Crystal & Symmetry & Case & Method & Remark & Result \\
\hline
H$_2$O on free-standing monolayer MoS$_2$ with 1/16 of the top-layer S atoms removed & - & adsorbed as the whole molecule, 0.72 per square nanometre & RPA+rSE@PBEsol//r2SCAN+rVV10 & not checked against measurements & E$_{ads}$ (negative for stable adsorption) -0.19 eV \\
acetone adsorbed on bare β-Mo2N(001) & - & adsorbed as the whole molecule, 0.69 per square nanometre & rev-vdW-DF2 & the surface is metastable, as it has a lower form & shortest bond from adsorbate O to surface Mo 2.14 Å \\
gas-phase dissociative ionization e⁻ + Si(OMe)2 → Si(OMe)⁺ + OCH3 + 2 e⁻ & - & - & B2GP-PLYP-D3(BJ)//ωB97X-D3(BJ) & not checked against measurements & thermochemical threshold E$_{th}$(0 K) 10.92 eV \\
adsorbate-free monoclinic HfO$_2$($\bar{1}$11) & - & one impact of a neutral 50 eV Ne atom, incident along the normal, aimed at a point 0.1 Å from the highest Hf atom, on a line that passes 1.69 Å from O at the top and 0.10 Å from Hf 0.9 Å below the top, slab at 0 K, depths below the host's highest atom, negative above it & r2SCAN molecular dynamics & the pseudopotentials make the closest collision's repulsion too high; one trajectory, not a mean & projectile KE after 0.6 fs 50.01 eV; projectile KE after 3.6 fs 50.00 eV; projectile KE after 6.5 fs 49.87 eV; projectile KE after 9.5 fs 48.43 eV; projectile KE after 12.7 fs 29.28 eV; projectile KE after 14.7 fs 0.62 eV \\
indium monophosphide & - & substitutional Ge on the In site, defects of charge +1 at 1 × 10²⁰ cm⁻³, no scattering by free electrons or holes & PBEsol (partly with r2SCAN force constants) + T-matrix and Boltzmann transport & the same calculation in r2SCAN missed its lab check on dopants that give free carriers; the defect's scattering is probably a little low & relative reduction in κ$_{ph}$ (300 K) 40 %; thermal resistivity increment ΔW (300 K) 13 m K/kW \\
otherwise H-covered Si(001)-2×1 & - & band of the rock of SiH3 bonded to Si (2 modes per cell) at the reacting site after the step Si2H6(g) → Si2H5* + H* (at the two atoms of one dimer (bare Si and bare Si)), 2.4 nm² cell & r2SCAN+rVV10 & the product may have lower forms & assigned motion's contribution to the vibrational band 58 % \\
1T-HfS2 & P-3m1 & interstitial Na & DD-RSH-CAM + a hydrogenic model with r2SCAN's band mass & a lower state may be missing; this method missed its lab check & ε(0/+) − E$_v$ 2.02 eV; E$_c$ − ε(0/+) 0.02 eV \\
gallium mononitride & P6$_3$mc, No. 186 & Al on Ga's site at the threading edge (a-type) dislocation, Burgers vector 1/3⟨11-20⟩, line along [0001], glide plane (1-100), core structure: 8 ring, one defect per 10.4 Å of line & HSE06 on r2SCAN geometries & the same calculation in r2SCAN missed its lab check in Si; the clean core has a lower form, which was corrected for; the core shifts or is rebuilt, so it depends on the defects' spacing & defect–dislocation binding energy for q = 0, positive for attraction 0.23 eV \\
m-ZrO$_2$(010) with TiN(001) top and bottom electrodes and 5.5 additional O atoms per nm² & - & Ti atom (bonded to 1 O at 1.97 Å and 5 N at 2.08 to 2.18 Å; 4.2 Å from the defect's centre; in the electrode's outer plane) at H on O's site (2.0 Å into the monoclinic ZrO2(010) from the electrode's outer plane) in a stack & LAK ΔSCF on r2SCAN geometries & atoms' shifts narrowly missed their lab check; one small model of the interface; includes a wider rearrangement of the stack; atoms move off their sites & Ti 2p core-level shift relative to the same atom in the defect-free structure -0.60 eV \\
4H-carborundum & P6$_3$mc, No. 186 & pair made of a C vacancy and substitutional B on the Si site, 4H polytype, charge 0, spin 1/2, on the hexagonal site of C and the quasi-cubic site of Si, about Cs symmetry, nucleus: C with 4 Si at 1.87 to 1.88 Å, 1.88 Å from the atom with the most spin & DFT-HSE06 & - & ¹³C hyperfine A-tensor eigenvalue closest to zero 10.2 MHz; ¹³C hyperfine principal value A$_2$ (intermediate in magnitude) 10.6 MHz; largest-magnitude principal component of the carbon-13 HFC tensor 21.2 MHz; core-polarization correction to the ¹³C Fermi-contact hyperfine coupling -2.86 MHz \\
6-atom Al cluster on a θ-TaN(0001) slab whose next N plane is replaced entirely by NH & - & putative global minimum, unreacted with the surface & RPBE & the same calculation in r2SCAN+rVV10 missed its lab check; a lower flat form between the capping groups may have been missed; rests on an intact structure that is metastable against reacting with the surface; a cluster changed between flat and heaped in this method; the flat form may be barely stable, or a saddle; an idealized termination & energy cost of dividing into two surface-bound clusters with 4 and 2 atoms -0.03 eV \\
splitting of a free InClBr$_2$ molecule into neutral InBr$_2$ and Cl fragments & - & - & r2SCAN-D4//ωB97X-D3(BJ) & not checked against measurements & bond strength (BDE, 0 K) 3.57 eV \\
polar orthorhombic (Pca21) ZrO$_2$ with Al on 6.25% of the cation sites and Ta on 6.25% of the cation sites & - & fully relaxed Zr$_{28}$Al$_2$Ta$_2$O$_{64}$ supercell, one special quasi-random structure & r2SCAN+rVV10 & - & O effective coordination number 3.3; average bond length l$_{av}$ of O 2.116 Å \\
BPSG oxide with atomic ratios B/Si = 3/14 and P/Si = 2/14 (simulation cell Si$_{28}$B$_6$P$_4$O$_{75}$) & - & reaction P-O + NH3 → P-NH2 + H-O of one molecule with one P-O bond, single representative site, bond length 1.57 Å, bond angle 138° at the leaving O, nearest neighbors 4 O for the attacked P and 1 P and 1 Si for the leaving O & r2SCAN on r2SCAN+rVV10 geometries & barely checked against measurements; the glass is a bond-switching model; other bonds change too; probably about 0.2 eV too low, to judge by coupled cluster on molecules; the highest of 2 saddles; the H passes by way of another atom; includes the molecule's move from another atom, where it may react more easily; a higher saddle may lie on the way & ΔE‡ relative to the molecule's lowest minimum beside the bond 1.88 eV \\
freestanding corundum-type Ga$_2$O$_3$ (α phase, R$\bar{3}$c) nanosheet with (0001) faces and a thickness of 6 cation layers & - & pristine surface, indexed using lattice parameters 5.0, 5.0 and 13.4 Å & r2SCAN+rVV10 & not checked against measurements & mean cation–O bond length for 3-coordinate O at the surface 1.89 Å; mean net Bader charge of surface O coordinated to 3 metal atoms -1.26 e \\
amorphous SiO2 with 4.1 OH per nm² & - & reaction O-SiH(NMe2)2* → O-SiH2(NMe2)* + MeN=CH2 (β-hydride elimination; following O-H* + SiH(NMe2)3 → O-SiH(NMe2)2* + HNMe2; the grafted Si is bonded to one O of the surface), 1.45 nm² cell & transition-state theory on ωB97M-V//r2SCAN+rVV10 & not checked against measurements; one patch of a glass that a learned potential made & log10 of the rate constant in s⁻¹ at 100 °C -29.7; log10 of the rate constant in s⁻¹ at 200 °C -20.9; log10 of the rate constant in s⁻¹ at 300 °C -15.1; log10 of the rate constant in s⁻¹ at 400 °C -11.1 \\
O-vacancy defect in a-InGaZnO$_4$ cooled at 3 K ps⁻¹ & - & E$_F$ at the CBM, referenced to ½O$_2$ & DD-PBE0 & a learned potential made the glass; not checked against measurements & sample-to-sample standard deviation of the sum of the lowest formation energy and the long-range migration barrier, charge state +2 0.17 eV \\
bare W(110) slab & - & reaction MoO2Cl2 → MoO2Cl* + Cl* at a full inhibitor layer of (dimethylamino)trimethylsilane (bound by SiMe3(NMe2) → SiC5H14N* + ½ H2; 2.0 per nm²), 1.48 nm² supercell & r2SCAN+rVV10 & not checked against measurements & transition-state energy relative to the separated reactants -4.30 eV; energy of the adsorbed products relative to the separated reactants -4.48 eV \\
the gas-phase ion-pair formation e⁻ + RhClBr → RhCl⁺ + Br⁻ + e⁻ & - & - & r2SCAN-D4//ωB97X-D3(BJ) & not checked against measurements & thermochemical threshold E$_{th}$(0 K) 8.44 eV \\
Si–N bond-breaking reaction of Si(NHSiH$_3$)$_2$F-NHSiH$_3$ (a cluster representing silicon nitride) with HF and H$_3$PO$_4$ in water & - & 3 more waters included explicitly, 1 mol dm⁻³ etchant with its components already associated, proceeds associatively & LC-ωPBE-D3(BJ)/SMD//B3LYP-D4 & this method missed its lab check; the change with temperature is unreliable; ωB97M-V's Si-N barriers are far below those from measured etch rates & log10 of the Eyring rate constant per bond (s⁻¹) at 80 °C and 1 M preassociated etchant 1.4; log10 of the Eyring rate constant per bond (s⁻¹) at 160 °C and 1 M preassociated etchant 3.8 \\
gas-phase dissociation SiMe3(OtBu) → SiMe3 + OtBu & - & - & PBE0-D3(BJ)//ωB97X-D3(BJ) & not checked against measurements & bond strength (BDE, 0 K) 4.78 eV \\
bare Cu(111) slab & - & reaction HfCp(NMe2)3 → Hf(C5H5)(NMe2)2* + NMe2* (HfCp(NMe2)3 = (cyclopentadienyl)tris(dimethylamido)hafnium) at a full inhibitor layer of 1-octanethiol (bound by OctSH → C8H17S* + ½ H2; 6.1 per nm²), less one molecule per cell,, 1.48 nm² supercell & rev-vdW-DF2//r2SCAN+rVV10 & not checked against measurements; a lower path may exist; a surface atom is drawn up, over an unknown barrier; an inhibitor lifts off the surface, over an unknown barrier; from a constrained structure, not a true saddle; includes a rearrangement of the surface; the inhibitors move aside, over an unknown barrier & transition-state energy relative to the separated reactants 6.66 eV; E$_{TS}$ − E$_{IS}$, with the adsorbed state as initial state (IS) 7.17 eV; ΔE$_{TS}$, inhibited minus uninhibited surface, each at its best site 6.85 eV \\
the aqueous conversion of [As(H2PO4)(OH)2] (trigonal pyramidal, singlet, ligand bound by 1 phosphoryl O, protonated at phosphoryl O ×2) to [As(H2PO4)(OH)2(H2O)] (seesaw, singlet, ligand bound by 1 phosphoryl O, protonated at phosphoryl O ×2) & - & balanced by liquid water; ligand, in any protonation state: phosphate & r2SCAN-D4/SMD//B3LYP-D4 with no outer waters & not checked against measurements & ΔG° at 25 °C 13.4 kJ mol⁻¹ \\
gaseous ZnClBr & - & name: bromochlorozinc & r2SCAN-D4//ωB97X-D3(BJ) & this method's mean absolute error is over its lab check's limit & IE_v 10.61 eV \\
wurtzite GaN alloyed with B at 20.8% of the cation sites & - & single-domain, fully relaxed Ga$_{38}$B$_{10}$N$_{48}$ supercell, one special quasi-random structure & r2SCAN+rVV10 & this method missed its lab check; functionals disagree widely & piezo coefficient d33 0.7 pm/V; effective piezoelectric coefficient d33,f of a clamped film along c 0.19 pm/V \\
diplatinum silicide & I4/mmm, No. 139 & Pt excess of 0.2 at.% & PBEsol + transition-state theory with r2SCAN vibrations & the same calculation in r2SCAN missed its lab check on diffusion in compounds; a lower path may exist & local Arrhenius slope −k$_B$ ∂ln D/∂(1/T) at 300 °C for net-transport, non-tracer D of Si along c 3.19 eV; base-10 logarithm of the net-transport diffusion coefficient of silicon along [001], as distinct from its tracer value, in cm²/s at 100 °C -44.8; base-10 logarithm of the net-transport diffusion coefficient of silicon along [001], as distinct from its tracer value, in cm²/s at 300 °C -29.7; base-10 logarithm of the net-transport diffusion coefficient of silicon along [001], as distinct from its tracer value, in cm²/s at 400 °C -25.6 \\
Pt_5 adsorbed on O-for-N substituted TiN(111) (the next N layer fully replaced by O) & - & unreacted adsorbed state & r2SCAN+rVV10 & this method missed its lab check; rests on an intact structure that is metastable against reacting with the surface; an idealized termination; the flat form isn't level & energy of the heaped or upright form less the flat-lying form -1.57 eV \\
A-lanthanum sesquioxide & - & substitutional Al on the La site, charge -1, spin 1/2, about Cs symmetry, nucleus: Al with 4 O at 1.79 to 1.81 Å, part of the defect, 3.92 Å from the atom with the most spin & DFT-HSE06 & the cell is far too small for this state & ²⁷Al quadrupolar coupling constant 8.77 MHz; EFG asymmetry (V$_{xx}$ − V$_{yy}$)/V$_{zz}$ 0.02; Voronoi atomic spin population ρ 0.004 electrons; PAW-sphere s spin population of the atom 0.002 electrons; p-orbital spin population in the atom's PAW sphere 0.001 electrons; integrated d spin density inside the atomic PAW sphere 0.001 electrons \\
[Cu(C$_3$H$_4$N$_2$)(OH)(H$_2$O)$_3$]+ in water & - & square pyramidal, doublet, ligand bound by 1 ring N, protonated at ring N; ligand, in any protonation state: imidazole & B3LYP-D4/C-PCM with no outer waters & - & r(Cu–N_ring) 1.986 Å; bond length R(Cu–OH) 1.901 Å; min. Cu–water bond length 2.077 Å; longest Cu–OH2 bond length 2.362 Å \\
O-site F dopant in amorphous InGaZnO (In/Ga/Zn = 10/1/1) & - & E$_F$ = E$_{CBM}$, μ referenced to ½F$_2$ and ½O$_2$ & DFT-HSE06 & a learned potential made the glass; not checked against measurements; some sites trap no further electrons & standard deviation of the formation energy over sites, charge state +1 0.26 eV \\
F-atom loss on electron ionization of gaseous TaHF$_3$ (products: TaHF$_2$⁺ + F + 2 e⁻) & - & - & r2SCAN-D4//ωB97X-D3(BJ) & not checked against measurements & thermochemical threshold E$_{th}$(0 K) 14.21 eV \\
isolated neutral Al–Ti diatomic system & - & energies in the center-of-mass system, collision at zero impact parameter, lowest state found & scalar-relativistic CCSD(T) & not checked against measurements & turning-point distance for a collision energy of 3000 eV 0.2738 Å \\